DFT results

(101) face of α-cristobalite SiO2 with 4.9 OCH3 per square nanometre, one impact of a neutral 25 eV Ar atom, incidence along the normal, b = 1.24 Å to H at height 1.9 Å above the top and b = 1.33 Å to C at height 0.8 Å above the top, aimed 0.1 Å from the highest Si atom, slab at 0 K by r2SCAN molecular dynamics (remark: one trajectory, not a mean) -> greatest depth of the Ar (below the host's highest atom, negative above it) 0.76 Å, closest approach of the projectile to any C atom 2.06 Å, closest approach of the projectile to any H atom 1.80 Å, closest approach of the projectile to any O atom 1.75 Å, closest approach of the projectile to any Si atom 2.37 Å